Relaxed structures from a DFT study of a neutral Si atom on P's site in clean GaP(110)

They can include metastable forms and reference structures, such as a clean host or a free molecule. Learned potentials proposed many of the starting structures, and made any amorphous part.

A slab (Ga54H12P53Si, net moment 1 μB), relaxed in r2SCAN+rVV10 with the first 24 atoms held:
120
Lattice="11.5332 0 0 0 10.8736 0 0 0 30" pbc="T T F"
H 1.922 3.625 6
H 5.767 3.625 6
H 9.611 3.625 6
H 1.922 9.062 6
H 5.767 9.062 6
H 9.611 9.062 6
H 0 0.534 6.114
H 3.844 0.534 6.114
H 7.689 0.534 6.114
H 0 5.97 6.114
H 3.844 5.97 6.114
H 7.689 5.97 6.114
P 0 1.359 7.282
P 3.844 1.359 7.282
P 7.689 1.359 7.282
Ga 1.922 2.718 7.282
Ga 5.767 2.718 7.282
Ga 9.611 2.718 7.282
P 0 6.796 7.282
P 3.844 6.796 7.282
P 7.689 6.796 7.282
Ga 1.922 8.155 7.282
Ga 5.767 8.155 7.282
Ga 9.611 8.155 7.282
P 1.922 4.008 9.223
P 5.767 4.008 9.223
P 9.611 4.008 9.222
Ga 0 5.367 9.167
Ga 3.844 5.367 9.168
Ga 7.689 5.367 9.167
P 1.922 9.445 9.223
P 5.767 9.445 9.223
P 9.611 9.445 9.222
Ga 0 10.804 9.168
Ga 3.844 10.804 9.168
Ga 7.689 10.804 9.168
P 0 1.286 11.103
P 3.844 1.286 11.102
P 7.688 1.286 11.103
Ga 1.922 2.646 11.132
Ga 5.766 2.646 11.132
Ga 9.611 2.646 11.132
P 0 6.723 11.101
P 3.844 6.723 11.103
P 7.689 6.723 11.101
Ga 1.922 8.083 11.132
Ga 5.766 8.083 11.132
Ga 9.611 8.083 11.131
P 1.922 4.007 13.046
P 5.766 4.007 13.046
P 9.611 4.006 13.045
Ga 0 5.366 13.031
Ga 3.844 5.366 13.034
Ga 7.689 5.366 13.031
P 1.923 9.443 13.047
P 5.766 9.443 13.047
P 9.611 9.444 13.045
Ga 0.001 10.802 13.033
Ga 3.844 10.803 13.032
Ga 7.688 10.802 13.033
P 0.002 1.286 14.961
P 3.844 1.287 14.96
P 7.687 1.286 14.961
Ga 1.923 2.646 14.963
Ga 5.766 2.646 14.963
Ga 9.611 2.643 14.96
P 0 6.723 14.958
P 3.844 6.722 14.964
P 7.688 6.723 14.958
Ga 1.923 8.082 14.964
Ga 5.766 8.082 14.964
Ga 9.611 8.082 14.96
P 1.923 4.009 16.88
P 5.766 4.009 16.88
P 9.611 4.009 16.873
Ga 0.001 5.368 16.888
Ga 3.844 5.37 16.898
Ga 7.688 5.368 16.889
P 1.925 9.446 16.88
P 5.764 9.446 16.88
P 9.611 9.453 16.87
Ga 0.003 10.807 16.894
Ga 3.844 10.81 16.895
Ga 7.686 10.807 16.894
P 0 1.276 18.83
P 3.844 1.276 18.832
P 7.689 1.276 18.83
Ga 1.923 2.641 18.789
Ga 5.766 2.641 18.789
Ga 9.611 2.645 18.78
P 3.844 6.703 18.841
P 7.693 6.722 18.814
P 11.529 6.722 18.814
Ga 1.925 8.08 18.79
Ga 5.764 8.081 18.79
Ga 9.611 8.091 18.775
P 1.902 4.024 20.715
P 5.787 4.024 20.714
P 9.611 4.029 20.706
P 1.925 9.461 20.719
P 5.763 9.461 20.719
P 9.611 9.458 20.713
Ga 3.844 5.365 20.827
Ga 7.695 5.4 20.789
Ga 11.527 5.4 20.79
Ga 0 10.82 20.81
Ga 3.844 10.837 20.831
Ga 7.688 10.82 20.81
Ga 9.611 2.284 22.223
Ga 1.921 7.708 22.233
Ga 5.768 7.708 22.233
Ga 9.611 7.713 22.237
Ga 1.782 2.35 22.325
Ga 5.907 2.351 22.325
Si 3.845 1.359 22.822
P 7.691 6.578 22.849
P 11.531 6.578 22.849
P 7.748 1.125 22.876
P 11.474 1.125 22.876
P 3.844 6.583 22.861

A slab (Ga54H12P53Si, net moment 1 μB), relaxed in r2SCAN+rVV10 with the first 24 atoms held:
120
Lattice="11.5332 0 0 0 10.8736 0 0 0 30" pbc="T T F"
H 1.922 3.625 6
H 5.767 3.625 6
H 9.611 3.625 6
H 1.922 9.062 6
H 5.767 9.062 6
H 9.611 9.062 6
H 0 0.534 6.114
H 3.844 0.534 6.114
H 7.689 0.534 6.114
H 0 5.97 6.114
H 3.844 5.97 6.114
H 7.689 5.97 6.114
P 0 1.359 7.282
P 3.844 1.359 7.282
P 7.689 1.359 7.282
Ga 1.922 2.718 7.282
Ga 5.767 2.718 7.282
Ga 9.611 2.718 7.282
P 0 6.796 7.282
P 3.844 6.796 7.282
P 7.689 6.796 7.282
Ga 1.922 8.155 7.282
Ga 5.767 8.155 7.282
Ga 9.611 8.155 7.282
P 1.922 4.008 9.223
P 5.767 4.009 9.222
P 9.611 4.008 9.223
Ga 0 5.367 9.168
Ga 3.844 5.368 9.17
Ga 7.689 5.368 9.17
P 1.922 9.445 9.222
P 5.767 9.445 9.223
P 9.611 9.445 9.221
Ga 0 10.804 9.168
Ga 3.845 10.804 9.167
Ga 7.688 10.804 9.167
P 0 1.287 11.102
P 3.845 1.287 11.101
P 7.688 1.287 11.1
Ga 1.923 2.646 11.133
Ga 5.767 2.647 11.132
Ga 9.61 2.646 11.133
P 0 6.724 11.101
P 3.844 6.724 11.105
P 7.689 6.724 11.105
Ga 1.922 8.084 11.131
Ga 5.767 8.084 11.134
Ga 9.611 8.084 11.131
P 1.924 4.009 13.045
P 5.767 4.01 13.044
P 9.609 4.009 13.045
Ga 0 5.364 13.029
Ga 3.845 5.369 13.038
Ga 7.688 5.369 13.038
P 1.922 9.445 13.043
P 5.766 9.444 13.048
P 9.611 9.445 13.043
Ga 0 10.805 13.034
Ga 3.845 10.805 13.032
Ga 7.688 10.805 13.032
P 0 1.298 14.956
P 3.846 1.29 14.956
P 7.687 1.29 14.956
Ga 1.926 2.653 14.966
Ga 5.767 2.654 14.967
Ga 9.607 2.653 14.965
P 0 6.72 14.955
P 3.845 6.723 14.97
P 7.688 6.723 14.97
Ga 1.92 8.08 14.958
Ga 5.767 8.083 14.967
Ga 9.614 8.08 14.957
P 1.925 4.021 16.879
P 5.767 4.007 16.885
P 9.608 4.022 16.878
Ga 0 5.377 16.895
Ga 3.851 5.377 16.918
Ga 7.682 5.378 16.918
P 5.766 9.446 16.879
P 1.913 9.452 16.861
P 9.62 9.453 16.861
Ga 0 10.824 16.891
Ga 3.839 10.802 16.884
Ga 7.694 10.802 16.883
P 0 1.303 18.823
P 3.842 1.279 18.8
P 7.691 1.28 18.798
Ga 5.766 2.647 18.826
Ga 1.932 2.664 18.792
Ga 9.601 2.664 18.792
P 0 6.724 18.826
Ga 1.918 8.096 18.773
Ga 5.766 8.081 18.795
Ga 9.614 8.097 18.773
P 3.834 6.726 18.852
P 7.7 6.727 18.851
P 1.914 4.055 20.722
Si 5.768 4.084 20.728
P 9.619 4.057 20.72
P 1.915 9.474 20.7
P 5.766 9.471 20.718
P 9.616 9.474 20.7
Ga 0 5.407 20.817
Ga 3.839 10.829 20.773
Ga 7.692 10.83 20.772
Ga 11.532 10.839 20.79
Ga 3.827 5.418 20.882
Ga 7.706 5.419 20.88
Ga 1.885 2.305 22.233
Ga 9.646 2.307 22.232
Ga 5.757 2.288 22.281
Ga 5.766 7.742 22.272
Ga 1.918 7.761 22.261
Ga 9.613 7.761 22.261
P 3.813 1.166 22.813
P 7.712 1.175 22.806
P 11.53 1.141 22.857
P -0.001 6.612 22.853
P 3.822 6.66 22.916
P 7.71 6.659 22.916

A slab (Ga54H12P53Si, net moment 1 μB), relaxed in r2SCAN+rVV10 with the first 24 atoms held:
120
Lattice="11.5332 0 0 0 10.8736 0 0 0 30" pbc="T T F"
H 1.922 3.625 6
H 5.767 3.625 6
H 9.611 3.625 6
H 1.922 9.062 6
H 5.767 9.062 6
H 9.611 9.062 6
H 0 0.534 6.114
H 3.844 0.534 6.114
H 7.689 0.534 6.114
H 0 5.97 6.114
H 3.844 5.97 6.114
H 7.689 5.97 6.114
P 0 1.359 7.282
P 3.844 1.359 7.282
P 7.689 1.359 7.282
Ga 1.922 2.718 7.282
Ga 5.767 2.718 7.282
Ga 9.611 2.718 7.282
P 0 6.796 7.282
P 3.844 6.796 7.282
P 7.689 6.796 7.282
Ga 1.922 8.155 7.282
Ga 5.767 8.155 7.282
Ga 9.611 8.155 7.282
P 1.922 4.009 9.223
P 5.767 4.009 9.223
P 9.611 4.008 9.222
Ga 0 5.368 9.168
Ga 3.844 5.368 9.169
Ga 7.689 5.368 9.168
P 1.923 9.445 9.222
P 5.766 9.445 9.222
P 9.611 9.445 9.222
Ga 0.001 10.804 9.168
Ga 3.844 10.804 9.166
Ga 7.688 10.804 9.168
P 0.001 1.287 11.101
P 3.844 1.289 11.096
P 7.687 1.287 11.101
Ga 1.923 2.648 11.135
Ga 5.766 2.648 11.135
Ga 9.611 2.644 11.131
P 0 6.724 11.102
P 3.844 6.725 11.104
P 7.689 6.724 11.102
Ga 1.922 8.085 11.133
Ga 5.767 8.085 11.133
Ga 9.611 8.085 11.134
P 9.611 4.004 13.043
Ga 3.844 5.367 13.036
Ga 7.692 5.363 13.031
Ga 11.53 5.363 13.031
P 1.923 9.447 13.044
P 5.766 9.447 13.044
P 9.611 9.453 13.044
Ga 0.003 10.81 13.036
Ga 3.844 10.81 13.03
Ga 7.686 10.81 13.036
P 1.923 4.008 13.05
P 5.766 4.008 13.05
P 0.001 1.297 14.963
P 3.844 1.284 14.955
P 7.687 1.297 14.963
Ga 1.929 2.652 14.977
Ga 5.76 2.652 14.977
Ga 9.611 2.654 14.968
P 3.844 6.726 14.961
P 7.697 6.726 14.952
P 11.525 6.726 14.952
Ga 1.914 8.078 14.957
Ga 5.775 8.078 14.957
Ga 9.611 8.096 14.962
P 1.914 4.027 16.888
P 5.775 4.027 16.887
P 9.611 4.029 16.88
Ga 3.844 5.375 16.9
Ga 7.691 5.39 16.896
Ga 11.531 5.39 16.896
P 1.918 9.446 16.854
P 5.771 9.446 16.854
P 9.611 9.468 16.872
Ga 0.008 10.822 16.899
Ga 3.844 10.809 16.913
Ga 7.681 10.822 16.899
Si 3.844 1.306 18.828
P 7.703 1.308 18.826
P 11.519 1.308 18.826
Ga 1.912 2.663 18.816
Ga 5.777 2.663 18.816
Ga 9.611 2.667 18.789
P 3.844 6.735 18.827
P 7.69 6.74 18.832
P 11.532 6.74 18.832
Ga 1.926 8.108 18.777
Ga 5.763 8.108 18.777
Ga 9.611 8.11 18.782
P 1.901 4.079 20.726
P 5.787 4.079 20.726
P 9.611 4.054 20.725
P 1.922 9.486 20.715
P 5.767 9.486 20.715
P 9.611 9.494 20.71
Ga 3.844 5.412 20.81
Ga 7.702 5.433 20.829
Ga 11.52 5.433 20.829
Ga 0.001 10.854 20.799
Ga 7.688 10.854 20.799
Ga 3.844 10.842 20.871
Ga 1.898 2.332 22.243
Ga 5.791 2.332 22.243
Ga 9.611 2.304 22.244
Ga 1.915 7.744 22.248
Ga 5.773 7.744 22.248
Ga 9.611 7.775 22.256
P 3.845 1.235 22.864
P 7.69 1.17 22.855
P 11.532 1.17 22.855
P 3.844 6.626 22.852
P 7.702 6.636 22.873
P 11.52 6.636 22.873

A slab (Ga54H12P53Si, net moment 1 μB), relaxed in r2SCAN+rVV10 with the first 24 atoms held:
120
Lattice="11.5332 0 0 0 10.8736 0 0 0 30" pbc="T T F"
H 1.922 3.625 6
H 5.767 3.625 6
H 9.611 3.625 6
H 1.922 9.062 6
H 5.767 9.062 6
H 9.611 9.062 6
H 0 0.534 6.114
H 3.844 0.534 6.114
H 7.689 0.534 6.114
H 0 5.97 6.114
H 3.844 5.97 6.114
H 7.689 5.97 6.114
P 0 1.359 7.282
P 3.844 1.359 7.282
P 7.689 1.359 7.282
Ga 1.922 2.718 7.282
Ga 5.767 2.718 7.282
Ga 9.611 2.718 7.282
P 0 6.796 7.282
P 3.844 6.796 7.282
P 7.689 6.796 7.282
Ga 1.922 8.155 7.282
Ga 5.767 8.155 7.282
Ga 9.611 8.155 7.282
P 1.923 4.009 9.223
P 5.767 4.011 9.215
P 9.61 4.009 9.223
Ga 0 5.365 9.167
Ga 3.845 5.37 9.171
Ga 7.688 5.37 9.171
P 1.922 9.445 9.223
P 5.767 9.445 9.223
P 9.612 9.445 9.223
Ga 0 10.806 9.171
Ga 3.844 10.805 9.169
Ga 7.69 10.805 9.169
P 0 1.295 11.102
P 3.845 1.288 11.101
P 7.688 1.288 11.101
Ga 1.925 2.653 11.138
Ga 5.767 2.654 11.124
Ga 9.608 2.653 11.138
P 0 6.719 11.102
P 3.844 6.724 11.106
P 7.689 6.724 11.106
Ga 1.919 8.081 11.132
Ga 5.767 8.085 11.137
Ga 9.614 8.081 11.132
P 5.767 4.002 13.032
Ga 0 5.372 13.04
Ga 3.852 5.373 13.047
Ga 7.681 5.373 13.047
P 1.914 9.447 13.039
P 5.767 9.447 13.048
P 9.62 9.447 13.039
Ga 0 10.818 13.036
Ga 3.838 10.802 13.032
Ga 7.696 10.802 13.032
P 1.925 4.015 13.052
P 9.609 4.015 13.052
P 3.844 1.284 14.946
P 7.689 1.284 14.946
P 0 1.302 14.964
Ga 1.931 2.657 14.974
Ga 5.767 2.661 14.976
Ga 9.602 2.657 14.974
P 0 6.736 14.967
P 3.835 6.741 14.97
P 7.698 6.741 14.97
Ga 1.92 8.102 14.965
Ga 5.767 8.089 14.972
Ga 9.613 8.102 14.965
P 1.915 4.035 16.882
Si 5.767 4.024 16.883
P 9.618 4.035 16.882
Ga 0 5.383 16.903
Ga 3.843 5.387 16.919
Ga 7.69 5.387 16.919
P 1.923 9.469 16.883
P 5.767 9.466 16.882
P 9.61 9.469 16.883
Ga 0 10.832 16.902
Ga 3.849 10.836 16.9
Ga 7.685 10.836 16.9
P 0 1.303 18.838
P 3.844 1.293 18.848
P 7.69 1.293 18.848
Ga 1.927 2.671 18.79
Ga 5.767 2.677 18.83
Ga 9.606 2.671 18.79
P 0 6.74 18.832
P 3.83 6.754 18.841
P 7.703 6.754 18.841
Ga 1.917 8.12 18.804
Ga 5.767 8.105 18.795
Ga 9.617 8.12 18.804
P 1.926 4.056 20.721
P 9.608 4.056 20.721
P 1.911 9.49 20.738
P 5.767 9.491 20.726
P 9.623 9.489 20.738
P 5.767 4.059 20.763
Ga 0 5.414 20.814
Ga 3.845 5.425 20.821
Ga 7.689 5.425 20.822
Ga 3.837 10.844 20.83
Ga 7.696 10.844 20.83
Ga 0 10.862 20.829
Ga 1.919 2.318 22.252
Ga 5.767 2.317 22.273
Ga 9.614 2.318 22.252
Ga 1.922 7.742 22.26
Ga 5.767 7.75 22.257
Ga 9.612 7.742 22.26
P 0 1.19 22.873
P 3.839 1.184 22.863
P 7.694 1.184 22.863
P 0 6.606 22.864
P 3.844 6.62 22.874
P 7.689 6.62 22.874

A slab (Ga54H12P53Si, net moment 1 μB), relaxed in r2SCAN+rVV10 with the first 24 atoms held:
120
Lattice="11.5332 0 0 0 10.8736 0 0 0 30" pbc="T T F"
H 1.922 3.625 6
H 5.767 3.625 6
H 9.611 3.625 6
H 1.922 9.062 6
H 5.767 9.062 6
H 9.611 9.062 6
H 0 0.534 6.114
H 3.844 0.534 6.114
H 7.689 0.534 6.114
H 0 5.97 6.114
H 3.844 5.97 6.114
H 7.689 5.97 6.114
P 0 1.359 7.282
P 3.844 1.359 7.282
P 7.689 1.359 7.282
Ga 1.922 2.718 7.282
Ga 5.767 2.718 7.282
Ga 9.611 2.718 7.282
P 0 6.796 7.282
P 3.844 6.796 7.282
P 7.689 6.796 7.282
Ga 1.922 8.155 7.282
Ga 5.767 8.155 7.282
Ga 9.611 8.155 7.282
P 1.924 4.011 9.225
P 5.767 4 9.213
P 9.609 4.011 9.225
Ga 0 5.37 9.172
Ga 3.851 5.37 9.176
Ga 7.682 5.37 9.176
P 1.915 9.447 9.219
P 5.767 9.446 9.223
P 9.618 9.447 9.219
Ga 0 10.814 9.172
Ga 3.838 10.802 9.167
Ga 7.695 10.802 9.167
P 0 1.299 11.107
P 3.844 1.282 11.09
P 7.689 1.282 11.09
Ga 1.931 2.655 11.141
Ga 5.767 2.661 11.146
Ga 9.602 2.655 11.141
P 0 6.731 11.109
P 3.834 6.737 11.108
P 7.699 6.737 11.108
Ga 1.919 8.099 11.135
Ga 5.767 8.087 11.138
Ga 9.614 8.099 11.135
Ga 0 5.376 13.042
Ga 0 10.822 13.04
Ga 3.849 10.827 13.038
Ga 7.684 10.827 13.038
P 1.915 4.026 13.052
Si 5.767 4.016 13.054
P 9.618 4.026 13.052
Ga 3.842 5.382 13.052
Ga 7.691 5.382 13.053
P 1.923 9.46 13.054
P 5.767 9.456 13.052
P 9.61 9.46 13.054
P 0 1.307 14.972
P 3.846 1.298 14.98
P 7.688 1.298 14.98
Ga 1.928 2.666 14.968
Ga 5.767 2.678 14.998
Ga 9.606 2.666 14.968
P 0 6.744 14.969
P 3.831 6.755 14.976
P 7.703 6.755 14.976
Ga 1.917 8.115 14.983
Ga 5.767 8.099 14.972
Ga 9.616 8.115 14.983
P 1.925 4.034 16.887
P 5.767 4.029 16.921
P 9.608 4.034 16.887
Ga 0 5.393 16.904
Ga 3.848 5.399 16.906
Ga 7.685 5.399 16.906
P 1.914 9.475 16.9
P 5.767 9.471 16.889
P 9.62 9.475 16.9
Ga 0 10.844 16.914
Ga 3.841 10.829 16.914
Ga 7.692 10.83 16.914
P 0 1.313 18.848
P 3.845 1.306 18.847
P 7.688 1.306 18.847
Ga 1.925 2.679 18.801
Ga 5.767 2.679 18.83
Ga 9.609 2.679 18.801
P 0 6.736 18.843
P 3.844 6.741 18.846
P 7.689 6.741 18.846
Ga 1.921 8.108 18.806
Ga 5.767 8.11 18.801
Ga 9.613 8.108 18.806
P 1.924 4.054 20.736
P 9.609 4.054 20.736
P 1.92 9.491 20.735
P 5.767 9.492 20.732
P 9.613 9.491 20.735
P 5.767 4.056 20.762
Ga 0 5.413 20.829
Ga 3.845 5.419 20.833
Ga 7.689 5.419 20.833
Ga 0 10.854 20.826
Ga 3.843 10.852 20.829
Ga 7.69 10.852 20.829
Ga 1.922 2.308 22.261
Ga 5.767 2.306 22.278
Ga 9.611 2.308 22.261
Ga 1.922 7.748 22.263
Ga 5.767 7.75 22.262
Ga 9.612 7.748 22.263
P 0 1.177 22.874
P 3.841 1.174 22.877
P 7.692 1.174 22.877
P 0 6.615 22.873
P 3.844 6.621 22.879
P 7.689 6.621 22.879
